zincblende silicon carbide, $\mathrm{F_{C}}$; r2SCAN with HSE06 band edges (remark: further charges may be stable); triple donor level (2+/3+) above E$_{v}$ 1.15 eV; triple donor level (2+/3+) below E$_{c}$ 1.08 eV; double donor level (+/2+) above E$_{v}$ 1.63 eV; double donor level (+/2+) below E$_{c}$ 0.60 eV; donor ionization energy (0/+) 0.04 eV
Ca3N2 (space group R-3c), N vacancy; DD-RSH-CAM (remark: further charges may be stable); double donor level (+/2+) above E$_{v}$ 1.00 eV; double donor level (+/2+) below E$_{c}$ 1.02 eV; donor level (0/+) above E$_{v}$ 2.00 eV; donor ionization energy (0/+) 0.02 eV
Y$_{0.25}$In$_{0.75}$N (space group P6$_{3}$mc, hexagonal), substitutionally disordered alloy; r2SCAN; mixing energy 44.1 meV atom⁻¹; enthalpic interaction parameter 0.470 eV per shared site; density 6.28 g/cm^3; V/V$_{Vegard}$ − 1 0.8 %
Ga$_{3}$AlN$_{4}$ (space group Pm, monoclinic), $\mathrm{Mg_{Ga}}$, on the 1a site, fractional coordinates 0.5, 0, 0.67; r2SCAN with HSE06 band edges (remark: further charges may be stable); number of unpaired electrons per defect of charge 0 1; number of unpaired electrons per defect of charge -1 0.00
R-phase Mg$_{23}$Al$_{30}$ (0001), outermost layer 3 Al, subsurface Mg and, on the other side, outermost layer 6 Mg, subsurface 3 Al; r2SCAN; average surface energy 0.87 J/m²; mean tensile surface stress τ (in-plane average) 0.7 N/m
Ba$_{3}$Sc$_{2}$O$_{7}$ (101) (space group I4/mmm, tetragonal), outermost layer a half layer of Ba, subsurface O, Ba and O; r2SCAN; γ$_{surf}$ 0.8 J/m²
FeSi-type osmium monosilicide (111), outermost layer Si, subsurface 3 Os, from the bulk band edges; r2SCAN; valence band maximum below the vacuum level 5.3 eV
SrAl2O4 (space group P63), F on O's site, site 6c at 0.09 0.37 0.51, in the growth that favours it most; r2SCAN with HSE06 band edges; formation energy (E$_{F}$ = E$_{g}$/2) -0.04 eV
BaSn$_{2}$O$_{2}$(OH)$_{2}$ (space group P2$_{1}$/m, monoclinic), $\mathrm{N_{O}}$, Wyck. 2e, frac. coords [0.79, 0.25, 0.71]; r2SCAN+rVV10 with HSE06 band edges (remark: further charges may be stable); acceptor ionization energy (-/0) 0.83 eV; acceptor level (-/0) below E$_{c}$ 1.82 eV
Bi$_{2}$Si$_{2}$O$_{7}$ (space group C2/m, monoclinic), $\mathrm{O_{i}}$; DD-RSH-CAM (remark: further charges may be stable); donor level (0/+) above E$_{v}$ 0.70 eV; donor ionization energy (0/+) 3.82 eV; transition level (2-/0) above E$_{v}$ 2.12 eV; transition level (2-/0) below E$_{c}$ 2.40 eV
IrV$_{2}$Se$_{6}$ (space group P-1, triclinic); r2SCAN+rVV10; theoretical monolayer bandgap E$_{g}$ 0.00 eV
In2Ge2O7 (space group Fd-3m), In vacancy, in the growth that favours it most; r2SCAN with HSE06 band edges; defect formation energy at the valence band maximum (q = +3) 2.99 eV; defect formation energy at the valence band maximum (q = +2) 3.29 eV; defect formation energy at the valence band maximum (q = 0) 5.68 eV; defect formation energy at the valence band maximum (q = -2) 7.78 eV; defect formation energy at the valence band maximum (q = -3) 9.27 eV
MgCuP (space group Pnma, orthorhombic), $\mathrm{V_{Cu}}$; r2SCAN with HSE06 band edges; acceptor ionization energy (-/0) 0.01 eV; acceptor level (-/0) below E$_{c}$ 0.48 eV
15R-ZnS (space group R3m), Zn on S's site, site 3a at 0 0 0.32; r2SCAN with HSE06 band edges (remark: further charges may be stable); number of unpaired electrons per defect of charge +2 0.00; number of unpaired electrons per defect of charge +1 1; number of unpaired electrons per defect of charge 0 0.00; number of unpaired electrons per defect of charge -1 1; number of unpaired electrons per defect of charge -2 0.00
h-boron nitride, $\mathrm{V_{N}}$–$\mathrm{H_{i}}$; HSE06; transition level (0/2+) above E$_{v}$ 1.35 eV; transition level (0/2+) below E$_{c}$ 4.20 eV; acceptor ionization energy (-/0) 4.92 eV; acceptor level (-/0) below E$_{c}$ 0.63 eV
Ag$_{2}$Zr(SeO$_{3}$)$_{2}$F$_{2}$ (space group Cmce, orthorhombic), $\mathrm{N_{O}}$, frac. coords [0, 0.24, 0.92], Wyckoff symbol 8f; DD-RSH-CAM; acceptor ionization energy (-/0) 2.36 eV; acceptor level (-/0) below E$_{c}$ 3.18 eV